Computed values

DFT-PBEsol predicts that triclinic Al2CdSeTe3 (P1, triclinic) (uniaxial strain ∥ [010]: +1.5%) has a ΔE vs. the undeformed cell of 0.625 meV/atom and a uniaxial stress (tension positive) of 0.448 GPa.
DFT-r2SCAN predicts that trigonal Hg2CdMgTe4 (P3m1, trigonal) has a conduction-band effective mass of 0.04 mₑ.
PET-OMat-S (machine-learned potential) gives triclinic Sn2HgMgAs3P (P1, triclinic) (biaxial ε_∥ = +0.75%, (001) plane) a ΔE vs. the undeformed cell of 0.636 meV/atom and an average of the two in-plane principal stresses (tension taken as positive) of 0.467 GPa.
DFT-r2SCAN gives orthorhombic GaRh5CoMo (Pmmm, orthorhombic) a lowest q = 0 optical phonon frequency ν_opt (minus sign if imaginary) of 118.1 cm-1.